Simulation summary

| crystal | symmetry | functional | remark | harmonic average of the effective mass of holes over crystal directions [m_0] |
|---|---|---|---|---|
| SnPdYLi | F-43m | BEEF-vdW | doubtful: the gap is so narrow that the bands may be inverted | 0.236 |
| In5AuS4Se4 | P-42m | DFT-r2SCAN | doubtful | 0.927 |
| Mg3ZnSeTe3 | Pmm2 | DFT-r2SCAN | - | 0.715 |
| Sn3O2I2 | C2/m | r2SCAN+rVV10 | - | 0.421 |